DFT results

[optB88-vdW//rev-vdW-DF2] cyclo[C(CH2CH3)CH(O)CHCHCHCH]* + O* → cyclo[C(CH2CH2)CH(O)CHCHCHCH]* + OH* on Ru(10-11) (remark: not checked against measurements): ΔE of reaction with adsorbates at infinite separation = 0.33 eV
[r2SCAN+rVV10] clean Mo(110) surface, reaction AlMe2(OiPr) → AlMe(OiPr)* + Me* (AlMe2(OiPr) = isopropoxodimethylaluminium), lateral cell area: 1.12 nm² (remark: not checked against measurements): reaction energy from the separated reactants to the adsorbed products, with the surface annealed = -3.42 eV